First-principles data

NiSnV₂O₈ in C2/m, no. 12 by PET-OMat-S (machine-learned potential) → G_Hill 47.21 GPa, E_VRH 117.6 GPa, Hill-averaged Poisson ratio 0.246, speed of sound (longitudinal, polycrystalline) 5.706 km s⁻¹, transverse elastic wave velocity in the polycrystal 3.312 km s⁻¹, Debye temperature Θ_D from the average sound velocity 464.2 K
In₂BSb₃ in P3̄m1, no. 164 by GGA-PBEsol → density of states N(E) averaged over approximately E_F ± 0.2 eV 0.442 states/eV per atom
TiCr₂Ge₆ in C222, no. 21 by SevenNet-l3i5 (machine-learned potential) → E_f -0.13 eV per atom
ordered In₀.₅Ga₀.₅Se₀.₂₅Te₀.₇₅ in Fmm2, no. 42, ε_biax = -1.5% in the (100) plane by GGA-PBE → energy difference ΔE with respect to the unstrained lattice 1.971 meV per atom, mean in-plane stress (negative in compression) -0.683 GPa
cubic perovskite CsHgF3 in Pm-3m, +2.4% biaxial strain in the (001) plane by HSE06@PBE → calculated minimum direct band gap 4.803 eV
PbSnZr₂O₆ in P4/mmm, no. 123 by HSE03 → calculated electronic band gap 2.82 eV
ordered SrZr₀.₅Ti₀.₅O₃ in Fm3̄m, no. 225, ε_biax = -1% in the (111) plane by r²SCAN → volume per atom 12.9 Å³/atom
Sc2GaN3 in P-3m1 by GGA-PBE → softest optical mode frequency at q = 0 (negative if unstable) 108.8 cm⁻¹
Bi₂RuFeO₆ in R3, no. 146 by r²SCAN (remark: doubtful: the average over energy may be far from the value at the Fermi level itself, and can even change the other way) → density of states N(E) averaged over approximately E_F ± 0.2 eV 0.593 states/eV per atom, spin polarisation near the Fermi level 0.83 %
CaSn in Cmcm, no. 63, uniaxial strain ∥ [001]: -2% by PET-OMat-S (machine-learned potential) → energy difference ΔE with respect to the unstrained lattice 2.183 meV per atom, uniaxial normal stress (compression negative) -1.110 GPa
rutile MnF₂ in P4₂/mnm, no. 136, +3.6% biaxial strain parallel to (001), zero out-of-plane strain by GGA-PBEsol (remark: not the ground state) → largest atomic spin magnetic moment 4.486 μ_B, energy difference ΔE with respect to the unstrained lattice 16.75 meV per atom, mean in-plane stress (negative in compression) 5.443 GPa [lab value: unstrained MnF2 (rutile, P42/mnm): ordered moment 5 μB (for Mn)]
MnFeCo₃Pt₃ in Pmmm, no. 47 by PET-OMat-S (machine-learned potential) → softest optical mode frequency at q = 0 (negative if unstable) 102.9 cm⁻¹